TlHCO2 [Pnna] by hybrid DFT (HSE06) → calculated direct gap E_g^dir 4.41 eV, calculated energy gap including spin-orbit interaction 4.18 eV, calculated smallest direct gap including spin–orbit coupling (SOC) 4.18 eV
KWF6 [Immm] by hybrid DFT (HSE06) → calculated direct gap E_g^dir 2.05 eV